Task: estimate the revTPSS result for YZrN2 (space group R-3m, No. 166).
Answer: D_calc 6.59 g/cm3 and density of states at the Fermi level 0.23 per eV per atom

Q: What does r2SCAN give for Bi2FeO6 (space group P321, No. 150)?
A: The D_calc is 8.11 g/cm3 and the cohesive energy is 4.12 eV/atom.

Task: estimate the r2SCAN+rVV10 result for K2PbCr2O8 (space group R-3m, No. 166).
Answer: D_calc 4.51 g/cm3, formation energy ΔE_cp relative to the most competing phases -19 meV/atom and cohesive energy 4.72 eV/atom

Q: What does r2SCAN+rVV10 give for Ba9In4H (space group I4/m, No. 87)?
A: The D_calc is 4.92 g/cm3, the formation energy ΔE_cp relative to the most competing phases is 2 meV/atom, the cohesive energy is 2.81 eV/atom and the density of states at the Fermi level is 1.15 per eV per atom.

Task: estimate the r2SCANh result for Sr8CrHf7N16 (space group C2/m, No. 12).
Answer: D_calc 8.25 g/cm3 and formation energy ΔE_cp relative to the most competing phases 94 meV/atom

Q: What does rev-vdW-DF2 give for Cs2SiAs2 (space group Ibam, No. 72)?
A: The D_calc is 4.18 g/cm3 and the formation energy ΔE_cp relative to the most competing phases is -95 meV/atom.

Experimentally, Ti3InN (Pm-3m) has a density of 6.15 g/cm³ (cubic, X-ray density).
Task: estimate the r2SCAN result for antiperovskite Ti3InN.
Answer: D_calc 6.13 g/cm3, formation energy ΔE_cp relative to the most competing phases 28 meV/atom, cohesive energy 5.22 eV/atom and density of states at the Fermi level 0.42 per eV per atom

Task: estimate the r2SCAN+rVV10 result for In24WAs7Te24 (space group Cm, No. 8).
Answer: D_calc 5.86 g/cm3, formation energy ΔE_cp relative to the most competing phases 88 meV/atom and cohesive energy 3.05 eV/atom

Task: estimate the r2SCAN result for ZrTi2N (space group Cmcm) (no spin).
Answer: D_calc 5.56 g/cm3, cohesive energy 5.96 eV/atom and density of states at the Fermi level 0.867 per eV per atom

Q: What does r2SCAN+rVV10 give for Ag2SnTeS2 (space group Imm2, No. 44)?
A: The D_calc is 5.44 g/cm3, the formation energy ΔE_cp relative to the most competing phases is 67 meV/atom and the cohesive energy is 3.31 eV/atom.

Task: estimate the r2SCAN+rVV10 result for SrTiSi2O7 (space group Cmcm).
Answer: D_calc 3.73 g/cm3, formation energy ΔE_cp relative to the most competing phases 13 meV/atom and cohesive energy 6.58 eV/atom

Task: estimate the r2SCAN result for Sr8Fe3N8 (space group C2/m, No. 12).
Answer: D_calc 4.56 g/cm3, formation energy ΔE_cp relative to the most competing phases 13 meV/atom, cohesive energy 4.29 eV/atom and density of states at the Fermi level 0.16 per eV per atom